{"compound": "CaYGe3", "space_group": "Cmcm", "method": "r2SCAN", "formation energy [eV atom⁻¹]": -0.62}
{"compound": "ilmenite-type NaNbO3", "space_group": "R-3", "measured": "NaNbO3 (Pbcm): formation enthalpy = -1315.9 kJ/mol (298 K)", "method": "r2SCAN+rVV10", "formation energy [eV atom⁻¹]": -2.77}
{"compound": "Cs3ScBr6", "space_group": "P21/c, #14", "method": "r2SCAN+rVV10", "formation energy [eV atom⁻¹]": -2.04}
{"compound": "SmScO3", "space_group": "R-3c", "method": "r2SCAN", "formation energy [eV atom⁻¹]": -3.76}